Computed values

compound  symmetry  case  method  remark  result
an extra K atom in silicon-rich hydrogenated amorphous silicon nitride (SiN:H) with 13% H  -  charge +1, Fermi level at mid-gap, mean over cells' lowest sites  r2SCAN+rVV10 on r2SCAN geometries  not checked against measurements; the glass is a bond-switching model  E_sol vs. bulk K -1.57 eV; E_sol vs. isolated K atom -2.48 eV
vitreous HfO2  -  one Kr atom, min.-energy site, 1 cell, d(center–nearest atom) = 0.35 Å in pristine glass, min. contact d(Kr···O) = 2.79 Å  r2SCAN+rVV10  not checked against measurements; a learned potential made the glass; bonds of the glass change  incorporation energy E_inc (free-gas reference, negative means bound) 2.59 eV; ZPE term in the dissolution energy 0.02 eV
TiSi2  Fddd  In on Ti's site, rich limits set by the pure elements or spontaneous vacancies, ignoring other compounds  RPBE on r2SCAN geometries  not checked against measurements  solution energy of In under Ti-rich conditions, relative to bulk In 4.25 eV; solution energy of In under Si-rich conditions, relative to bulk In 2.70 eV
vitreous ZrO2  -  one N2 molecule, min.-energy site, 1 cell, d(center–nearest atom) = 2.19 Å in pristine glass, min. contact d(N···O) = 2.28 Å  r2SCAN+rVV10  not checked against measurements; a learned potential made the glass; for the intact gas, which may also react with the glass  incorporation energy E_inc (free-gas reference, negative means bound) 1.18 eV; ZPE term in the dissolution energy 0.08 eV
Ti2CN  I41/amd  substitutional Ag impurity at the N site, alloy with an ordered atomic arrangement  RPBE on r2SCAN geometries  not checked against measurements  heat of solution of silver (references: bulk Ag, N2) 7.00 eV
TaC  Fm-3m  substitutional Al impurity at the C site  PBEsol on r2SCAN geometries  not checked against measurements  solution energy of Al relative to bulk Al and diamond 5.61 eV
H-free amorphous silicon oxycarbide with 9 at.% C (Si42C10O64 model)  -  one Xe atom, min.-energy site, 1 cell, d(center–nearest atom) = 3.46 Å in pristine glass, min. contact d(Xe···O) = 3.49 Å  r2SCAN on r2SCAN+rVV10 geometries  not checked against measurements; the glass is a bond-switching model  incorporation energy E_inc (free-gas reference, negative means bound) -0.06 eV
an extra Ru atom in amorphous SiO2 with one OH group to six Si  -  charge +3, Fermi level at mid-gap, mean over cells' lowest sites  DD-PBE0 on r2SCAN geometries  not checked against measurements; the glass is a bond-switching model  E_sol vs. isolated Ru atom 2.09 eV
TiN  Fm-3m  bound F–vacancy pair, with the vacancy on the Ti site,, F neighboring 3 Ti and 4 N, vacancy creation included, reference states: F2(g) for added F, elemental titanium for removed Ti  RPBE on rescaled r2SCAN geometries  not checked against measurements  heat of solution without zero-point correction 3.75 eV; energy of solution corrected for zero-point vibrations using r2SCAN frequencies 3.80 eV
OsAl  Pm-3m  interstitial Cl, most stable site, Cl next to 2 Al and 4 Os, Cl taken from HCl with release of H2  r2SCAN  not checked against measurements  heat of solution without zero-point correction 6.95 eV; dissolution energy including zero-point vibrational energy 6.97 eV
Ni3Si  Pm-3m  B trapped at a vacancy of Si, B next to 12 Ni, including the vacancy's formation, B taken from α-rhombohedral B, removed Si referred to the pure element  RPBE on rescaled r2SCAN geometries  not checked against measurements  heat of solution without zero-point correction 2.36 eV
CoSi2  Fm-3m  Li on Co's site, rich limits set by the pure elements or spontaneous vacancies, ignoring other compounds  RPBE on r2SCAN geometries  not checked against measurements  solution energy of Li under Co-rich conditions, relative to bulk Li 2.29 eV; solution energy of Li under Si-rich conditions, relative to bulk Li 1.05 eV
NbAl3  I4/mmm  F at an interstitial site, most favorable position, F surrounded by 2 Al and 1 Nb atoms, supplied by HF decomposition with H2 evolution  RPBE on rescaled r2SCAN geometries  not checked against measurements  heat of solution without zero-point correction 2.49 eV; energy of solution corrected for zero-point vibrations using r2SCAN frequencies 2.45 eV
Si22C22O33H66 model of organosilicate glass (SiCOH) with a methyl-to-silicon ratio of 1  -  one Xe atom, min.-energy site, 1 cell, d(center–nearest atom) = 1.34 Å in pristine glass, min. contact d(Xe···H) = 3.19 Å  rev-vdW-DF2 on r2SCAN+rVV10 geometries  not checked against measurements; the glass is a bond-switching model  incorporation energy E_inc (free-gas reference, negative means bound) -0.07 eV
ZrN  Fm-3m  interstitial Cu  PBEsol on r2SCAN geometries  not checked against measurements; it pushes an atom of N off its site  impurity formation energy of Cu with μ_Cu = E_bulk(Cu) 7.17 eV
interstitial Sn atom in amorphous hydrogenated silicon nitride, a-SiN:H, containing 20 at.% H  -  +2 charge state, Fermi level at the middle of the gap, averaged over supercells using the most stable site in each  r2SCAN+rVV10 on r2SCAN geometries  not checked against measurements; the glass is a bond-switching model; the guest binds to a flaw of the glass in some cells  E_sol vs. bulk Sn 2.55 eV; E_sol vs. isolated Sn atom -0.84 eV
Pd2Si  P-62m  bound N–vacancy pair, with the vacancy on the Pd site,, the lowest of the inequivalent Pd sites, N next to 2 Si, including the vacancy's formation, N taken from NH3 with release of H2, removed Pd referred to the pure element  PBEsol on rescaled r2SCAN geometries  not checked against measurements  heat of solution without zero-point correction 4.43 eV; energy of solution corrected for zero-point vibrations using r2SCAN frequencies 4.01 eV
Al atom dissolved interstitially in amorphous Sc2O3  -  +1 charge state, Fermi level at the middle of the gap, averaged over supercells using the most stable site in each  r2SCAN  not checked against measurements; a learned potential made the glass; charge or spin leaves the guest in some cells; the glass settled further in some cells  E_sol vs. bulk Al -1.32 eV; E_sol vs. isolated Al atom -4.90 eV
Ru  P63/mmc  Br trapped at a vacancy, Br next to 12 Ru, including the vacancy's formation, Br taken from HBr with release of H2  PBEsol on rescaled r2SCAN geometries  not checked against measurements  heat of solution without zero-point correction 4.14 eV; energy of solution corrected for zero-point vibrations using r2SCAN frequencies 4.13 eV
sp²-bonded amorphous BN  -  one Ar atom, min.-energy site, 1 cell, d(center–nearest atom) = 3.15 Å in pristine glass, min. contact d(Ar···B) = 3.16 Å  PBE0-D3(BJ) on r2SCAN+rVV10 geometries  not checked against measurements; the glass is a bond-switching model  incorporation energy E_inc (free-gas reference, negative means bound) -0.19 eV
TiAl  P4/mmm  N trapped at a vacancy of Al, N next to 1 Al and 4 Ti, including the vacancy's formation, N taken from NH3 with release of H2, removed Al referred to the pure element  RPBE on rescaled r2SCAN geometries  not checked against measurements; run without spin, though r2SCAN would give the crystal moments  heat of solution without zero-point correction 1.12 eV; energy of solution corrected for zero-point vibrations using r2SCAN frequencies 0.71 eV
Mo  Im-3m  B at an interstitial site, minimum-energy position, CN = 6 (B–Mo), via dissociation of B2H6 into dissolved B and free H2  r2SCAN  this method missed its lab check on heats of solution  heat of solution without zero-point correction 1.84 eV; dissolution energy including zero-point vibrational energy 1.52 eV
Ga_i in a-SiCN:H ([H] = 21 at.%)  -  +1 charge state, Fermi level at the middle of the gap, averaged over supercells using the most stable site in each  PBEsol on r2SCAN geometries  not checked against measurements; the glass is a bond-switching model; the guest binds to a flaw of the glass in some cells; the glass settled further in some cells  E_sol vs. bulk Ga 0.22 eV; E_sol vs. isolated Ga atom -2.84 eV
K atom dissolved interstitially in amorphous Nb2O5  -  +1 charge state, Fermi level at the middle of the gap, averaged over supercells using the most stable site in each  r2SCAN+rVV10 on r2SCAN geometries  not checked against measurements; a learned potential made the glass  E_sol vs. bulk K -4.03 eV; E_sol vs. isolated K atom -4.95 eV
amorphous Al3O3N  -  one H2O molecule, at one cell's lowest site, centred 2 Å from the nearest atom of the undisturbed glass, closest contact H to O 1.42 Å  PBE0-D3(BJ) on r2SCAN+rVV10 geometries  not checked against measurements; a learned potential made the glass; bonds of the glass change; for the intact gas, which may also react with the glass  incorporation energy E_inc (free-gas reference, negative means bound) -0.45 eV
Cu  Fm-3m  I–vacancy complex, I neighboring 12 Cu, incl. vacancy formation, μ_I from I2(g)  RPBE on rescaled r2SCAN geometries  not checked against measurements  heat of solution without zero-point correction 2.83 eV; energy of solution corrected for zero-point vibrations using r2SCAN frequencies 2.85 eV
an extra Ba atom in hydrogenated amorphous silicon nitride (SiN:H) with 20% H  -  charge +1, Fermi level at mid-gap, mean over cells' lowest sites  HSE06 on r2SCAN geometries  not checked against measurements; the glass is a bond-switching model; charge or spin leaves the guest in some cells  E_sol vs. isolated Ba atom -2.90 eV
Ti2N  P42/mnm  Ni at an interstitial site  PBEsol on r2SCAN geometries  not checked against measurements  impurity formation energy of Ni with μ_Ni = E_bulk(Ni) 2.44 eV
interstitial Al in OH-containing a-SiO2 at one OH group per six Si  -  +1 charge state, Fermi level at the middle of the gap, averaged over supercells using the most stable site in each  HSE06 on r2SCAN geometries  not checked against measurements; the glass is a bond-switching model; the glass settled further in some cells  E_sol vs. isolated Al atom -4.84 eV
Ru atom dissolved interstitially in amorphous Zn2SiO4  -  +1 charge state, Fermi level at the middle of the gap, averaged over supercells using the most stable site in each  DD-PBE0 on r2SCAN geometries  not checked against measurements; a learned potential made the glass  E_sol vs. isolated Ru atom -3.58 eV
Al3Sc  Pm-3m  interstitial He, most stable site, He next to 6 Al, He taken from He gas  RPBE on rescaled r2SCAN geometries  not checked against measurements  heat of solution without zero-point correction 2.96 eV; energy of solution corrected for zero-point vibrations using r2SCAN frequencies 3.06 eV
Zn atom dissolved interstitially in amorphous Si4O5N2  -  +1 charge state, Fermi level at the middle of the gap, averaged over supercells using the most stable site in each  PBEsol on r2SCAN geometries  not checked against measurements; a learned potential made the glass; charge or spin leaves the guest in some cells  E_sol vs. bulk Zn 1.50 eV; E_sol vs. isolated Zn atom -0.08 eV